Crystal & Space group & Case & Theory & Result \\
\hline
ordered Mg$_{0.5}$Hg$_{0.5}$S & R3m & - & GGA-PBE & lattice constant a 4.146 Å; length of lattice vector c 20.10 Å \\
ordered AlP$_{0.2}$As$_{0.8}$ & R3m & - & GGA-PBEsol & lattice constant a 3.990 Å; length of lattice vector c 48.87 Å \\
ScGe$_{2}$SbTe$_{5}$ & P3m1 & - & rev-vdW-DF2 & lattice constant a 4.212 Å; length of lattice vector c 17.07 Å \\
TaMnRuAl & F-43m & substitutional Cu impurity at the Mn site, dopant: Cu, 12.5% & LDA & lattice constant a 5.999 Å; average distance from the dopant site to its 8 nearest neighbors 2.638 Å; per-atom volume change ΔV/V$_{0}$ 0.167 % \\